Cs2LiNF6 [#225] by r2SCAN (remark: doubtful) → harmonic mean of the directional hole effective masses 4.362 mₑ
CoAu3Al4 [P-3m1] by PBEsol → D(E) averaged from about 0.2 eV below to about 0.2 eV above E_F 0.503 states/eV per atom
Sr3Ti2O7 [Imm2], on the lattice of Ca3Ti2O7 by r2SCAN → computed bandgap energy 2.40 eV [experimental value: unstrained Sr3Ti2O7 (layered perovskite, I4/mmm): band gap 3.2 eV]
SrPbIn2Al2Te8 [P422] by PET-MAD-S 1.6 (machine-learned potential) (remark: without LO-TO splitting) → maximum zone-center phonon frequency (no LO-TO splitting) 322 1/cm
ordered Ba1.5Ca0.5PbO4 [#164] by PBEsol → harmonic mean of the directional hole effective masses 1.069 mₑ
Cd3S2Te [Cm], Imm2 order by GLLB-SC → computed bandgap energy 1.29 eV
ordered Mg0.5Cd0.25Zn0.25S [#8], at 1.5 GPa by PBEsol → harmonic mean of the directional hole effective masses 0.481 mₑ
CaTeO3 [#14] by PBEsol → formation energy per atom -2.03 eV atom⁻¹ [experimental value: CaTeO3 (phase not stated): formation enthalpy -1123 kJ/mol]
ordered Ta0.5Nb0.5O2 [#160] by r2SCAN+D3(BJ) → formation energy per atom -2.45 eV atom⁻¹
Ni3Tl2SeS [#160], on the lattice of Pd3Tl2SeS by PBEsol → B_0 23 GPa
Co12Ag3Pd [#187] by PBEsol+DMFT → long-time d-shell moment in the paramagnet (maximum over sites) 1.010 μ_B, maximum instantaneous local moment of a d shell 1.681 μ_B, m*/m_band 2.591
FeRh2Ga3 [#123] by HSE06 → elastic modulus C33 359.9 GPa, elastic modulus C44 104.1 GPa, Voigt-Reuss-Hill Poisson ratio ν_VRH 0.285, longitudinal acoustic velocity (polycrystalline average) 5.897 km s⁻¹, speed of sound (shear waves, polycrystal) 3.232 km s⁻¹, elastic Debye temperature θ_D 458.3 K
ordered LaZnSi0.25Ge0.75 [#5] by PET-MAD-S 1.6 (machine-learned potential) → formation energy per atom -0.74 eV atom⁻¹
PdNb2O6 [#12] by TASK (remark: doubtful) → harmonic mean of the directional hole effective masses 2.608 mₑ
CH7Ga3O [P-1], at 1.5 GPa by rVV10 → lowest ω_opt(Γ) (< 0 if imaginary) 28.71 1/cm
Ge2Bi2S5, ultrathin sheet, on the lattice of Ge2Bi2Se5 by HSE12s → computed direct band gap 1.196 eV
ScCoC [#131], spins alternating (100) planes by LDA (remark: doubtful) → maximum site-projected spin moment 0.001 μ_B
UZn2P2O10 [#12] by PBEsol → B_0 86 GPa
K2SrPbGe2O7 [#143] by LDA → volume 16.9 Å^3/atom
CClSb [I4mm] by HSE06+D3 → volume 41.8 Å^3/atom
Mn3Pt [#115], +3% biaxial strain in the (100) plane by PBEsol+DMFT → long-time d-shell moment in the paramagnet (maximum over sites) 3.264 μ_B, maximum instantaneous local moment of a d shell 3.497 μ_B
Hf6RuGa2 [P-62m], at 8 GPa by PBEsol → D(E) averaged from about 0.2 eV below to about 0.2 eV above E_F 0.890 states/eV per atom
V2CuSi [Ama2] by r2SCAN → computed bandgap energy 0.00 eV
ordered Zn0.5Mg0.5S0.25Se0.75 [#156] by PET-OMAD-S (machine-learned potential) → volume 23.4 Å^3/atom